DFT results

When Si2H6 adsorbed on Mo(110) precovered with 2.3 (Cp) per nm² (1.75 nm² cell) is calculated with optB88-vdW//rev-vdW-DF2 (remark: the same calculation in rev-vdW-DF2 missed its lab check on clean surfaces; an adsorbed state may be short-lived; it may split as it lands), the adsorption energy (negative if bound) is -0.51 eV.